Rh₅Sc₂P₂ (101) (#123) (top layer Sc, then P) was studied in r2SCAN, where its electron work function equals 4.0 eV. Al₂Zn₂Sm (001) (#139) (top layer a half-occupied layer of Sm, then Zn) was studied in r2SCAN, where its scalar surface stress ½ Tr f (positive if tensile) equals 0.4 N/m. Within r²SCAN with HSE06 band edges, V_S in HgCu₂SiTeS₃ (#8) (at (0.89, 0, 0.73) on Wyckoff site 2a, growth optimized to form this defect) is found to have an E_f(q = 0, E_F = E_VBM) of 0.60 eV, an E_f(q = -1, E_F = E_VBM) of 1.82 eV and an E_f(q = -2, E_F = E_VBM) of 3.25 eV. Within r2SCAN, a random solid solution of YMg₁₋ₓAuₓ (x = 0.267) (#221) is found to have a mixing energy of 7.3 meV atom⁻¹, a regular-solution interaction parameter of 0.074 eV per shared site, a calculated density of 5.03 g/cm3 and a V/V_Vegard − 1 of -0.6 %. Within r²SCAN+rVV10, the (011) surface of C10H12FeN6O2PdS4 (P-1) (ending in C over H, from the bulk band edges) is found to have an E_vac − E_CBM of 4.3 eV. The (101) surface of CuMn2O4 (I41/amd) (ending in half a plane of Mn over Cu) was studied in r2SCAN, where its outward displacement of the outermost Mn atoms relative to the slab centre equals -0.01 angstrom. Within r2SCAN, the (Ag_Cd + Cd_Ag) defect complex in wurtz-stannite CdAg₂GeS₄ (charge: 0) is found to have a formation energy of a close antisite pair of 0.20 eV. S on F's site in AlF3 (Cmcm) (site 16h at 0.18 0.11 0.53) was studied in r²SCAN with HSE06 band edges (remark: further charges may be stable), where its (0/1-) level relative to the valence band maximum equals 6.47 eV and its (0/1-) level's depth below the conduction band minimum equals 3.79 eV. CuTmAs₂ (102) (#129) (top layer CuAs, then Tm) was studied in r2SCAN, where its scalar surface stress ½ Tr f (positive if tensile) equals 0.1 N/m. Sᵢ in Cd₂HgS₃ (#36) (under the most favorable growth conditions for the defect) was studied in r²SCAN+rVV10 with HSE06 band edges, where its E_f(q = +2, E_F = E_VBM) equals 0.37 eV, its E_f(q = +1, E_F = E_VBM) equals 0.77 eV, its E_f(q = 0, E_F = E_VBM) equals 1.33 eV, its E_f(q = -1, E_F = E_VBM) equals 3.62 eV and its E_f(q = -2, E_F = E_VBM) equals 5.52 eV. A dilute Al solute in Ce3In (Pm-3m) was studied in r2SCAN (remark: it replaces In), where its solution energy referenced to the solute chemical potential at saturation equals 0.06 eV, its volume change ΔV equals -9.1 Å³ per solute atom and its μ_solute equals -0.1 Bohr magnetons. Within r²SCAN+rVV10, the (10-3) surface of CeYb3S6 (P21/m) (ending in S over 2 S) is found to have an electron work function of 5.9 eV. The (10-1) surface of C16H14FeN6S4 (P-1) (ending in S over S (out of CS), C (out of CS), H, C and H3N) was studied in r²SCAN+rVV10, where its surface energy σ equals 0.2 J m-2. Within r²SCAN with HSE06 band edges, Srᵢ in Ga₆Sr₅O₁₄ (#14) (under the most favorable growth conditions for the defect) (remark: further charges may be stable) is found to have an E_f(q = +2, E_F = E_VBM) of -3.68 eV. A random solid solution of CaVAlO₄ (#62) was studied in r²SCAN+U, where its E_f equals -3.1 eV per atom. Si_Al in chalcopyrite silver aluminum ditelluride (under the most favorable growth conditions for the defect) was studied in r²SCAN+rVV10 with HSE06 band edges (remark: further charges may be stable), where its E_f(q = +1, E_F = E_VBM) equals -0.19 eV, its E_f(q = 0, E_F = E_VBM) equals 1.19 eV, its E_f(q = -1, E_F = E_VBM) equals 2.51 eV, its E_f(q = -2, E_F = E_VBM) equals 5.12 eV and its E_f(q = -3, E_F = E_VBM) equals 7.62 eV.